CdRh₃Zr₂ [P-3m1, No. 164] by r²SCAN → real part of the dielectric function at 633 nm 2.8, imaginary part of the dielectric function at 633 nm 17
Mo₂V₇W₂ [C2/m, No. 12] by r²SCAN → ρλ along the worst axis 8.45 ×10⁻¹⁶ Ω m², charge-current spin polarization P_j 13 %
AlAu₂Nb [P4/mmm, No. 123] by r²SCAN → volume-normalized absorption cross section of a small nanosphere in water (400–700 nm) 12 μm²/μm³, volume-normalized absorption cross section of a small nanosphere in water (700–1350 nm) 7.3 μm²/μm³
Mn₃RuTi₄ [P4/mmm, No. 123] by r²SCAN → wavelength at the reflectance minimum 530 nm, dip reflectance 49 %
HfSe₆Zr₂ [P-31m, No. 162] by r²SCAN with spin–orbit coupling → valence-band Δ_SO 0.49 eV, magnitude of the valence-band spin splitting 0.00 meV, spin-splitting parameter α of the valence band 0.00 eV Å, conduction-band spin splitting 0.00 meV, CB spin-splitting coefficient α 0.00 eV Å
Ir₃Y₂Zr [P-3m1, No. 164] by r²SCAN → bare intraband plasma frequency ħω_p 5.17 eV, lowest principal unscreened plasma frequency 5.08 eV, position of the lowest plasmon resonance 11.12 eV, Q_LSP (−ε′/ε″) at 633 nm 0.30, solar absorptance at zero transmittance 41 %, T_lum (film thickness 10 nm) 38 %
CaFe3O5 [Cmcm] by r²SCAN+U → bulk modulus B_0 170 GPa
CoHoSi₂ [Cmcm, No. 63] by r²SCAN → ε_2^inter(3 eV) 12, ε_2^inter(5 eV) 9.5
MgNiF4 [Cmmm] by r²SCAN+U → elastic modulus c44 53.6 GPa, elastic modulus c55 47.3 GPa, elastic modulus c66 19.1 GPa
beta-lithium vanadyl phosphate by r²SCAN+U → m_e* 2.40 mₑ
CrO₆OsTl [P312, No. 149] by r²SCAN → magnitude of the Cr spin magnetic moment with spin-orbit coupling 2.13 μB, magnitude of the Os spin magnetic moment with spin-orbit coupling 0.72 μB
Zn2SiTe4 [I-42m] by r²SCAN+rVV10 → zinc electric field gradient (V_zz) 0.29 ×10²¹ V/m², asymmetry parameter of the electric field gradient at Zn 0.00, magnitude of the Zn quadrupole coupling constant 0.846 MHz, highest-frequency Zn NQR line 0.254 MHz, silicon electric field gradient (V_zz) 0.158 ×10²¹ V/m², asymmetry parameter of the electric field gradient at Si 0.00
C₆H₄BrCu₂N₅ [Cc, No. 9] by r²SCAN+rVV10 → C–H nearest-neighbor distance 1.08 angstrom, nearest-neighbour spacing d(N–N) 1.32 angstrom, C–N nearest-neighbor distance 1.34 angstrom, nearest-neighbour spacing d(C–C) 1.38 angstrom, Cu–N nearest-neighbor distance 1.89 angstrom, Cu–Br nearest-neighbor distance 2.54 angstrom
Ba₃BiO₆ [P2₁/c, No. 14] by r²SCAN (remark: metallic, and in good metals electrons carry most of the heat) → ratio of bulk modulus to shear modulus 3.03, compressional wave velocity 4.27 km s⁻¹, shear sound velocity 2.04 km s⁻¹, average speed of sound 2.30 km s⁻¹, T_Debye 259 K, minimum lattice thermal conductivity κ_min 0.67 W/mK
Ni3CuN [Pm-3m] by r²SCAN → nickel electric field gradient (V_zz) 5.27 ×10²¹ V/m², asymmetry parameter of the electric field gradient at Ni 0.00, magnitude of the Ni quadrupole coupling constant 20.6 MHz, highest-frequency Ni NQR line 10.3 MHz, copper electric field gradient (V_zz) 0.00 ×10²¹ V/m², nitrogen electric field gradient (V_zz) 0.00 ×10²¹ V/m²
EuRbS₃Zn [Cmcm, No. 63] by r²SCAN+rVV10 → magnetic moment per atom 1.0 μB per atom
AgAl₂Pd₈ [Immm, No. 71] by r²SCAN → average atomic basin volume of palladium from Bader analysis 17.5 Å³, average atomic basin volume of silver from Bader analysis 14.9 Å³, average atomic basin volume of aluminum from Bader analysis 6.1 Å³
Mn2Co2RhPtAl2 [P-4m2] by r²SCAN → saturation magnetization 1.05 T, degree of spin polarisation at the Fermi energy 42 %
Cl₂H₂Mn [C2/m, No. 12] by r²SCAN+U+rVV10 → ΔH_f -1.0 eV/atom
Ni₂ScZn [Fm-3m, No. 225] by r²SCAN (remark: metallic, and in good metals electrons carry most of the heat) → ratio of bulk modulus to shear modulus 4.28, compressional wave velocity 5.06 km s⁻¹, shear sound velocity 2.14 km s⁻¹, average speed of sound 2.42 km s⁻¹, T_Debye 303 K, minimum lattice thermal conductivity κ_min 0.92 W/mK
CuF₅Mg [C2/c, No. 15] by r²SCAN → copper 3d occupation number per atom 8.6, band center ε_3d − E_VBM of occupied Cu states -3.35 eV, fluorine 2p occupation number per atom 5.7, band center ε_2p − E_VBM of occupied F states -1.99 eV
NbNi4Ga [C2/m] by r²SCAN → ε_2^inter(3 eV) 23, ε_2^inter(5 eV) 8.8
F₂O₄V₃ [P1, No. 1] by r²SCAN+U → m_e* 2.70 mₑ
AsCuMnS₄ [Imma, No. 74] by r²SCAN → ΔH_f -0.4 eV/atom